First-principles data

1. Cl substituting for Si at the coincidence interface of tetragonal MoSi₂(110) with Ta-terminated WC-type TaN(0001), ground-state solute site, one solute per 0.71 nm² of interface, lattice-matched at 4:9 surface cells with a 0.1° twist, TaN strained by 2.8% and 2.5%: r²SCAN (remark: an idealized interface, with no sites tried inside the TaN) closest Cl-Ta separation at the solute atom 2.35 angstrom, closest Cl-Mo separation at the solute atom 2.43 angstrom, closest Cl-Si separation at the solute atom 2.64 angstrom, closest Cl-N separation at the solute atom 2.96 angstrom, Bader partial charge of the Cl impurity atom -0.87 e, Cl solute Voronoi volume 15.0 Å³
2. low-density a-InGaZnO₄ containing one V_O, ρ = 4.75 g cm⁻³, E_F at CBM, ½O₂ as reference state, 168-atom structure no. 7: HSE06 (relaxed in HSE06) (remark: a learned potential made the glass; not checked against measurements) sum of the lowest formation energy and the long-range migration barrier, charge +2 4.38 eV
3. B₂H₆ adsorbed on silanol-terminated α-quartz SiO₂(0001), 9.7 geminal Si–OH nm⁻², not dissociated, surface concentration 0.70E14 cm-2: ωB97M-V//r2SCAN+rVV10 (remark: the same calculation in r2SCAN+rVV10 missed its lab check) adsorption energy (negative if bound) -0.26 eV
4. 2H-aluminum nitride, nitrogen on the aluminum site, spin state with total moment 0 μB for defect charge 0 and 1 μB for defect charge -1, metastable form of the defect at charge 0: r²SCAN (remark: this method missed its lab check) (0/-1) defect level above the top of the valence band 1.98 eV, (0/-1) defect level below the bottom of the conduction band 2.93 eV
5. β-Si₃N₄(0001) surface with 6.0 NH₂/nm² and 6.0 NH/nm², reaction N-SiH3* + NH3 + NH3 → N-SiH2(NH2)* + H2 + NH3 (co-reactant's ligand exchange; following N-H* + SiH3(NiPr2) → N-SiH3* + HNiPr2; the grafted Si is bonded to one NH of the surface), surface cell area 1.50 nm²: transition-state theory on rev-vdW-DF2//r2SCAN+rVV10 (remark: r2SCAN+rVV10 missed its lab check on barriers) log10 k (s⁻¹) for barrier crossing from the adsorbed state, 100 °C -5.3, log10 k (s⁻¹) for barrier crossing from the adsorbed state, 200 °C -2.4, log10 k (s⁻¹) for barrier crossing from the adsorbed state, 300 °C -0.4, log10 k (s⁻¹) for barrier crossing from the adsorbed state, 400 °C 0.9
6. the reaction cyclo[C(C(CH2)(CH3))CHCHC(CH3)CHCH]* + O* → cyclo[C(C(CH2)2)CHCHC(CH3)CHCH]* + OH* on Ru(10-15): optB88-vdW//rev-vdW-DF2 (remark: the same calculation in rev-vdW-DF2 missed its lab check) activation energy E_a (reference: reactants adsorbed separately) 1.52 eV
7. wurtzite GaN co-doped with Zn (16.7% of cation sites) and Zr (16.7% of cation sites), zero stress, one Ga₃₂Zn₈Zr₈N₄₈ special quasirandom structure (SQS): PBEsol (remark: not checked against measurements) piezoelectrically stiffened longitudinal sound velocity along the c axis 6.79 km s⁻¹
8. rutile TiO2 with 1 Sr for Ti and 2 F for O in 16 formula units, lowest arrangement found, stress-free, space group P1, the ideal rutile cell's axes a ≤ b: PBEsol (remark: not checked against measurements; the rutile cell can't hold a distortion that may lower it; the cell is polar, so this may be a frozen ferroelectric's response; undoped rutile TiO2 comes out much too soft; includes local shifts around the defects) ionic polarisation (point-charge model, formal valences) 11.1 μC/cm²